DFT results

Q: What does PBEsol + SOC give for cubic In1 Ir1 Li2 (space group F-43m, no. 216)?
A: The phonon energy below which half of the resistivity at 77 K lies is 6.5 meV.

Task: estimate the HSE06 + SOC result for tetragonal Al1 Bi1 Hf2 Pd2 (space group I-42d, no. 122).
Answer: undoped carriers of each sign (300 K) 6.6e+14 per cm³, undoped carriers of each sign (600 K) 4.7e+17 per cm³ and undoped carriers of each sign (900 K) 6.1e+18 per cm³

Task: estimate the DFT (r2SCAN) result for Ti4GaN2 (space group Cmcm).
Answer: phonon energy below which half of the resistivity at 77 K lies 20 meV

Q: What does r2SCAN + SOC give for monoclinic Hg2 Te3 Zn1 (space group Cc, no. 9) (remark: The undoped crystal's own electrons and holes change the coefficient by 10 μV/K or more up to 10¹⁹ per cm³ at 300 K, up to 10¹⁹ at 600 K and up to 10²⁰ at 900 K, and the second set's often at heavier doping and lower temperature too. Those values, of which some even have their sign reversed, hang on the gap, and on giving electrons and holes the same relaxation time. r2SCAN usually makes a gap too narrow. HSE06 gives these bands a gap of 0.38 eV)?
A: The undoped conductivity over relaxation time (best conducting, 300 K) is 0.35 ×10¹⁸ per Ω m s, the undoped conductivity over relaxation time (best conducting, 600 K) is 0.94 ×10¹⁸ per Ω m s, the undoped conductivity over relaxation time (best conducting, 900 K) is 1.8 ×10¹⁸ per Ω m s, the undoped conductivity over relaxation time (second, 300 K) is 0.33 ×10¹⁸ per Ω m s, the undoped conductivity over relaxation time (second, 600 K) is 0.89 ×10¹⁸ per Ω m s and the undoped conductivity over relaxation time (second, 900 K) is 1.7 ×10¹⁸ per Ω m s.